According to r2SCAN, the (110) surface of Y3Al3Cr2O12 [Ia-3d] has a surface energy γ of 2.34 J/m^2.